According to PBEsol, the (010) surface of monoclinic Sr2ZnPBi [#11] (film 8.9 angstroms in thickness) has an ionization potential of 4.0 eV.